First-principles data

| compound | space group | theory | calculated least direct gap [eV] |
|---|---|---|---|
| B₅₄Ca₇F₈Li₈Rb₂ | P4mm, No. 99 | HSE06 | 0.44 |